Computed values

We ran r²SCAN on La (space group Im-3m) and found that its nearest neighbours (La–La) is 3.68 Å.
When CoAuSnSe₃ (cobalt gold tin selenide) (space group #63) is calculated with r²SCAN, the nearest neighbours (Co–Se) is 2.42 Å, the nearest neighbours (Au–Se) is 2.49 Å and the nearest neighbours (Sn–Se) is 2.72 Å.
We ran r²SCAN on NaGd₂OsO₆ (sodium gadolinium osmium oxide) (space group #14) and found that its nearest neighbours (Os–O) is 1.96 Å, its nearest neighbours (Na–O) is 2.25 Å and its nearest neighbours (Gd–O) is 2.26 Å.
When SrMnSnBr₆ (strontium manganese tin bromide) (space group #163) is calculated with r2SCAN+U+rVV10, the nearest neighbours (Mn–Br) is 2.70 Å, the nearest neighbours (Sn–Br) is 2.98 Å and the nearest neighbours (Sr–Br) is 3.02 Å.
When Rb2Al2V2O9 (space group P-1) is calculated with r²SCAN, the nearest neighbours (V–O) is 1.63 Å, the nearest neighbours (Al–O) is 1.70 Å and the nearest neighbours (Rb–O) is 2.88 Å.
We ran r²SCAN on the Sr-Pd-Zn compound Sr₃PdZn₂ (space group #62) and found that its nearest neighbours (Pd–Zn) is 2.61 Å and its nearest neighbours (Sr–Pd) is 3.17 Å.
We ran r2SCAN+rVV10 on CsMnSb (cesium manganese antimonide) (space group #129) and found that its nearest neighbours (Mn–Sb) is 2.80 Å and its nearest neighbours (Cs–Sb) is 3.74 Å.
When the V-Mo-Ru compound V₅MoRu₄ (space group #123) is calculated with r²SCAN, the nearest neighbours (V–Ru) is 2.59 Å and the nearest neighbours (V–Mo) is 2.60 Å.
We ran r²SCAN on the Fe-Ni-Rh compound Fe₂NiRh (space group #65) and found that its nearest neighbours (Fe–Ni) is 2.56 Å and its nearest neighbours (Fe–Rh) is 2.56 Å.
When Ba4BiSbO8 (space group Cmmm) is calculated with r²SCAN, the nearest neighbours (Sb–O) is 1.98 Å, the nearest neighbours (Bi–O) is 2.30 Å and the nearest neighbours (Ba–O) is 2.47 Å.
We ran r²SCAN on ScIrPdGa (space group I-4m2) and found that its nearest neighbours (Ir–Ga) is 2.73 Å, its nearest neighbours (Sc–Ir) is 2.73 Å and its nearest neighbours (Sc–Pd) is 2.73 Å.
We ran r²SCAN on Li5CmO5 (space group C2/m) and found that its nearest neighbours (Li–O) is 1.92 Å and its nearest neighbours (Cm–O) is 2.05 Å.